BaS<sub>3</sub> (P-42<sub>1</sub>m) (biaxial ε<sub>∥</sub> = +1.5%, (001) plane) was studied in HSE06, where its ε<sub>⊥</sub> (normal to the (001) plane) equals -0.854 %.